Computed values

| Formula | Space group | Functional | Result |
|---|---|---|---|
| MnNiPd3 | Cmcm | r2SCAN meta-GGA | quadrupole coupling size (Ni) 22.4 MHz; highest NQR line (Ni) 11.3 MHz |
| Ag₅Mg₂Ca₄ | Ibam | r2SCAN meta-GGA | electrons per atom (filled shells, Ag 4d) 9.9; band centre from the Fermi level (filled shells, Ag 4d) -5.10 eV |
| BiPtY₄ | P2₁/m | r2SCAN meta-GGA | log moment slope with log volume -6.72; hydrostatic bulk modulus 55.0 GPa |
| La2ScAg3Sn4 | P-4m2 | r2SCAN meta-GGA | colour CIELAB (L*) 78; colour CIELAB (a*) -3; colour CIELAB (b*) 5; colour CIELAB (C*) 5 |